First-principles data

Cl_O defect in a-In-Ga-O (In/Ga = 3/1), on a fourfold-coordinated O site with Ga (1.89, 1.98 Å) and In (2.15, 2.45 Å) neighbors in the defect-free host
functional: DD-PBE0
remark: a learned potential made the glass; not checked against measurements; one site in one model; includes a lasting rearrangement of the glass
energy of reaction of ½Cl$_{2}$ with the oxygen vacancy of charge 0 to give a filled site of charge +1 (Fermi level at the bottom of the conduction band, negative if energetically favourable): -1.82 eV
energy of reaction of ½Cl$_{2}$ with the oxygen vacancy of charge +2 to give a filled site of charge +1 (Fermi level at the bottom of the conduction band, negative if energetically favourable): -0.82 eV